Simulation summary

- a free-standing (110) film of 2 cation layers cut from tetragonal (P42/nmc) HfO2, indexed on a 3.6 × 3.6 × 5.2 Å cell, in-plane lattice relaxed, with areas as cut, bare: r²SCAN on r²SCAN+rVV10 geometries (remark: not checked against measurements; the film left that phase as it relaxed, and what it became depends on the search) slab energy in excess of the bulk crystal divided by the total area of both surfaces 0.741 J m⁻², total energy relative to the bulk m-phase (P21/c) 749.0 meV per cation, absolute vacuum-level difference between the two surfaces 0.00 eV
- (001) slab in vacuum with 2 cation layers cleaved from bulk α-PbO2-type SnO2 (space group Pbcn), indexed on a 4.7 × 5.7 × 5.2 Å cell, bare: r²SCAN on r²SCAN+rVV10 geometries (remark: not checked against measurements; the film left that phase as it relaxed, and what it became depends on the search) slab energy in excess of the bulk crystal divided by the total area of both surfaces 1.552 J m⁻², energy relative to bulk rutile (P42/mnm) 1361.4 meV per cation, absolute vacuum-level difference between the two surfaces 0.00 eV